Calculated properties

WC gives K2NiF4-type Sr2SnO4 (I4/mmm, no. 139) (at a pressure of 3 GPa) an average electron effective mass of 0.35 m_e.
r2SCAN+D3(BJ) gives C16H11BrO (P21/c, no. 14) (at a pressure of 3 GPa) (remark: doubtful: the cell isn't fully relaxed) an average electron effective mass of 4.21 m_e.
PBEsol gives paraelectric LiNbO3 (remark: doubtful) an average electron effective mass of 0.58 m_e.
r2SCAN predicts that CdMg3Zn4Se8 (P3m1, no. 156) has an average electron effective mass of 0.16 m_e.
r2SCAN gives Ag2InF5 (Cmcm, no. 63) ((010)-plane biaxial strain: -1%) an average electron effective mass of 0.51 m_e.
PBEsol predicts that BaSrAl4Se4Te4 (C222, no. 21) has an average electron effective mass of 0.38 m_e.
HSEsol predicts that C4H8N10O8 (P-1, no. 2) (at a pressure of 3 GPa) (remark: doubtful) has an average electron effective mass of 3.74 m_e.
r2SCAN gives YSc2Al2N5 (C2/m, no. 12) ((001)-plane biaxial strain: +0.5%) an average electron effective mass of 0.41 m_e.